DFT results

formula  space group  system  theory  result
BaZn  P4/mmm  on the lattice of BaMg  BLYP  density of states within about 0.2 eV of the Fermi level 0.698 states/eV per atom; mean Fermi velocity 5.905 10⁵ m/s; Drude plasma energy (mean over directions) 4.000 eV; Drude plasma energy (in the basal plane) 4.011 eV; Drude plasma energy (along c) 3.978 eV; resistivity times mean free path, ρλ (mean over directions) 20.13 10⁻¹⁶ Ω m²
Hf1 N4 Ti2 Zr1  Cmmm  -  optB88-vdW  density of states within about 0.2 eV of the Fermi level 0.437 states/eV per atom
La1 Ni1 O3  Imma  +1.5% [010]/[001] shear strain  r²SCAN  density of states within about 0.2 eV of the Fermi level 0.288 states/eV per atom; energy relative to the unstrained cell 0.724 meV/atom; shear stress 1.389 GPa
Ag1 Hf1 Ti1  P4/nmm  -  MS2  density of states within about 0.2 eV of the Fermi level 0.680 states/eV per atom